Computed values

orthorhombic LiMnSe2 (space group Pbcn, orthorhombic) by r²SCAN → crystal density 4.97 g/cm3, formation energy ΔE_cp relative to the most competing phases 36 meV per atom, E_coh 3.46 eV/atom, total density of states (TDOS) at E_F 0.22 per eV per atom
FeCoNi2B2 (space group Fmm2) by r²SCAN → ΔE_f -0.22 eV/atom
trigonal Ag3AlGe2 (space group P3, trigonal) by r²SCAN → mean atomic volume 18.9 A^3/atom
triclinic CsLaSn4S10 (space group P-1, triclinic) by r2SCAN+rVV10 → theoretical E_g 1.63 eV
rhombohedral Ba2Sb2Te3 (space group R-3m, rhombohedral) by rev-vdW-DF2 → magnetization M 0.00 μ_B/atom
triclinic Cu(OH)Br (space group P-1, triclinic) by r2SCAN+rVV10 → ΔE_f -0.75 eV/atom
orthorhombic Ti2GeO3 (space group Pmc21, orthorhombic) by r2SCAN+U → crystal density 4.55 g/cm3, formation energy ΔE_cp relative to the most competing phases 64 meV per atom
rhombohedral Ba2GeO3 (space group R-3m, rhombohedral) by r²SCAN → magnetization M 0.00 μ_B/atom
trigonal ScGaTe2Se (space group P-3m1, trigonal) by r2SCAN+rVV10 → mean atomic volume 29.2 A^3/atom
orthorhombic Bi2NiO5 (space group Pna21, orthorhombic) by r2SCAN+U+rVV10 → crystal density 9.25 g/cm3, formation energy ΔE_cp relative to the most competing phases 65 meV per atom
monoclinic Co2Zr2TaN5 (space group Pc, monoclinic) by r²SCAN → crystal density 8.14 g/cm3, E_coh 6.26 eV/atom
orthorhombic diphosphorus pentoxide (space group Pnma, orthorhombic) by HSE06+D3 → bulk modulus K at the HSE06 level 44 GPa, elastic shear modulus μ at the HSE06 level 29 GPa, Young's modulus E from the HSE06 hybrid functional 71 GPa [measured: P2O5 (amorphous): bulk modulus 25.3 GPa, shear modulus 12.1 GPa, Young's modulus 31.4 GPa]
triclinic ScGaHfO5 (space group P-1, triclinic) by r2SCAN+rVV10 → mean atomic volume 10.9 A^3/atom
trigonal Nb4V3Mn11 (space group P-3m1, trigonal), double counting: fixed, bands: r2scan, kelvin: 600 by r2SCAN+DMFT at 600 K with a fixed double counting, paramagnetic → E_g (DMFT, paramagnetic) 0.0 eV, largest persistent on-site moment along one axis in the paramagnetic DMFT solution 0.87 μ_B, maximum root-mean-square z component of the instantaneous local moment in DMFT 2.21 μ_B
rhombohedral AuIrO2 (space group R-3m, rhombohedral) by r²SCAN → crystal density 13.27 g/cm3, formation energy ΔE_cp relative to the most competing phases 285 meV per atom, E_coh 4.48 eV/atom
tetragonal Mn2Au2Te (space group P4/nmm, tetragonal) by r2SCAN+rVV10 → ΔE_f -0.19 eV/atom